First-principles data

HSE06 run on Sr5Ca2 (C2/m), (110) surface, 10.6 Å film (remark: doubtful: it includes the strain energy of another functional's geometry) finished: surface energy per unit area = 0.44 J m-2
HSE06 run on ScZr2Fe, (001) film, about 8 Å thick (on the ordered crystal's own axes), with Co for the outermost Fe finished: magnetic moment per atom = 0.31 μB per atom
r²SCAN+SOC run on Ga1 Ni3 Te2, Sn_Ga in a sheet, 25% Sn-doped finished: mean density of states in a window of roughly ±0.4 eV centred on E_F = 0.597 states/eV per atom
HSE06 run on Bi2 Ca1 O4(010) surface (C2/m, No. 12), 8.8 Å slab finished: ionization potential (IP) = 5.52 eV
LDA run on Cu6 O8 Sn1 (Fm-3m, No. 225), neutral O_i, simulation box of 30 atoms finished: mean density of states in a window of roughly ±0.4 eV centred on E_F = 0.532 states/eV per atom
v2-sregTM run on Ba1 Ga2 Si2(100) surface (Cmcm, No. 63), 8.5 Å slab finished: vacuum work function = 3.33 eV
HSE06 run on Ca1 Ga2 Ni1 Ru1 (I-4m2, No. 119) finished: mean density of states in a window of roughly ±0.2 eV centred on E_F = 0.207 states/eV per atom
HSE12s run on Fe2Ge, (10-10) film, about 11 Å thick, with Pt for the outermost Fe finished: magnetic moment per atom = 1.63 μB per atom